Compound  Symmetry  Functional  Mean distance from the Mn site to its 12 nearest neighbours [Å]
monoclinic NiPt₃MnFe₃  P2/m  GGA-PBEsol  2.677